At the PET-OMat-S (machine-learned potential) level, Mg6CdIn in P-6m2 shows a cell volume per atom of 22 Å³/atom. At the r2SCAN+D3(BJ)-ATM level, D022 VAl3 shows a cell volume per atom of 14 Å³/atom.